amorphous InGaZnO4 with 6.9 OH per nm², Ta atom (in C12H29N3Ta; bonded to 3 N, and to 2 O of the surface) of the adsorbed product of the step O-H* + Ta(NtBu)(NEt2)3 → O-Ta(NtBu)(NEt2)2* + HNEt2, coverage 0.86 per nm²; r2SCAN ΔSCF on r2SCAN+rVV10 geometries (remark: its lab check passed, but had no case like this; one small patch, and a learned potential made the glass; the surface is metastable, as it has a lower form; its calibration, in a metal, may not carry over; the product may have lower forms; less sure for a transition metal in a compound); BE(Ta 4f7/2) relative to E_vac of the surface prior to adsorption (single-line experimental calibration): 28.96 eV
bare Ta(110), surface Ta atom (bonded to 10 Ta, and to 2 C and Pt of the adsorbate; 0.1 Å above the adsorbate-free surface's top heavy atom; one of 2 alike) beside reacted Pt(MeCp)Me3 (split into C8H13Pt (on Ta) and CH3 (on Ta)), coverage 0.81 per nm²; r2SCAN ΔSCF on r2SCAN+rVV10 geometries (remark: its lab check passed, but had no case like this; other products may be lower); E_B(Ta 4f7/2) (E_F = 0, calibrated to one experimental line): 22.18 eV; ΔE_B(Ta 4f7/2) relative to the substrate line: 0.62 eV; initial-state part of BE(Ta 4f7/2) − BE(substrate Ta 4f7/2): 0.66 eV; relaxation contribution to the Ta 4f7/2 chemical shift with respect to the substrate peak: -0.04 eV